Simulation summary

Compound & Space group & System & Functional & Remark & Result \\
\hline
Al(CH3)3* → Al(CH3)2* + CH3* on Al-terminated RuAl(100) with 11.2 CO nm⁻² preadsorbed & - & 1.07 nm² cell & harmonic transition-state theory on r²SCAN+rVV10//rev-vdW-DF2 & the same calculation in rev-vdW-DF2 missed its lab check on clean surfaces' barriers; it may split as it lands; the surface itself rearranges; the layer rearranges into a higher form than its reference, and a lower one may exist; the path may rise further; only an estimate, as no saddle converged & log10 kf(200 °C) in s⁻¹ -32.5; log10 kf(300 °C) in s⁻¹ -25.4; log10 kf(400 °C) in s⁻¹ -20.4 \\
monoclinic ZrO2 & #14 & yttrium–fluorine complex (Y_Zr–F_O), charge -1, spin 1/2, on the O site with 3 Zr at a mean 2.09 Å, about C1 symmetry, nucleus: Zr with 7 O at 2.08 to 2.26 Å, 3.24 Å from the atom with the most spin & HSE & - & atomic spin population (Voronoi partitioning) 0.167 electrons; s-projected spin magnetization within the atom's PAW sphere 0.012 electrons; PAW-sphere p spin population of the atom 0.001 electrons; integrated d spin density inside the atomic PAW sphere 0.116 electrons; f-electron spin density integrated over the atomic PAW sphere 0.001 electrons \\
OH-terminated α-cristobalite SiO2(101) with 4.9 single Si-OH groups per nm² & - & band of the O-H stretch of hydrogen-bonded OH bonded to Si (the higher in wavenumber of 2 such; one mode per cell) at the reacting site after the step O-SiMe3* + SiH2(NEt2)2 → O-SiH2(NEt2)* + SiMe3(NEt2) (earlier: SiMe3(NMe2) binds at O-H and loses NMe2 as HNMe2), 1.6 nm² cell & GGA-PBEsol & not checked against measurements; the product may have lower forms; rough, from few k-points & IR intensity per cell summed over both in-plane directions 1100 km/mol \\
rearranged form of bare monoclinic HfO2(001), then modified (added HCl: 0.9 per nm²) & - & recoil ejection of Hf from the surface, kick along the outward normal to the Hf atom, which has 5 Hf-O and 1 Hf-Cl bonds to the surface and lies 1.97 Å below the highest atom, 1.06 nm² cell at 0 K & r²SCAN molecular dynamics & not checked against measurements; it probably comes clear as an ion, and the cost of making it neutral is counted; may be off, as the trajectory didn't conserve energy well & estimated outward translational kinetic energy of emitted HfClO2 far from the surface, given a recoil of 17.58 eV 0.18 eV \\
an extra Pt atom in amorphous HfO2 & - & charge +3, Fermi level at mid-gap, mean over cells' lowest sites & HSE06 on r²SCAN geometries & not checked against measurements; a learned potential made the glass & solution energy with a gas-phase Pt atom as reference -0.73 eV \\
non-crystalline In-Zn oxide of metal composition In:Zn = 2:1 & - & In atom (neighbours O at 2.10, 2.12, 2.17 and 2.32 Å; H at 1.77 Å; nearest metal In at 2.98 Å; 1.77 Å from the defect) at an O vacancy with one H 2.8 Å away (charge -1; as H on metal; the missing O was bonded to 3 In; the metals nearest to the vacant site are In at 1.4 Å, Zn at 2.0 Å, Zn at 2.4 Å, In at 2.5 Å and Zn at 3.2 Å) & HSE06 on r²SCAN geometries & such values missed their lab check, which had only other elements; a learned potential made the glass; the structure isn't a minimum in HSE06; it may ionize in a larger cell; metals trap two of the electrons, and in HSE06 such forms are almost never as stable as charge +1 & ¹¹⁵In C_Q -362 MHz; EFG asymmetry parameter η 0.04 \\
α-Al2O3(0001) hydroxylated to 15.3 bridging OH/nm² & - & reaction O-H* + SiMe(NMe2)3 → O-SiMe(NMe2)2* + HNMe2 (first ligand exchange), 1.37 nm² cell & HSE06-D3(BJ)//r²SCAN+rVV10 & - & vacuum-aligned lowest empty level of the slab after reaction and purge of any gaseous product -0.72 eV \\
substitutional F at the Se site in a freestanding 2H-WSe2 monolayer under a tensile biaxial strain of 2% & - & - & r²SCAN+rVV10 & the carrier is lower when delocalised; such values missed their lab check & E(0/1−) - E_VBM 1.82 eV; E_CBM - E(0/1−) -0.36 eV; vacuum-aligned ε(0/-1) -3.62 eV \\